Compound  Case  Method  Remark  Height of the mobile cation above the layer's middle [Å]
1L CuGaP2Se6 (CuInP2S6 prototype)  P↑, relaxed from a polar initial configuration  r2SCAN  the same calculation in r2SCAN+rVV10 missed its lab check; another form is lower than the polar one  1.316